First-principles data

crystal  symmetry  theory  formation energy per atom [eV/atom]
ordered In$_{0.5}$Al$_{0.5}$Te  Cm, monoclinic  r2SCAN+rVV10  -0.43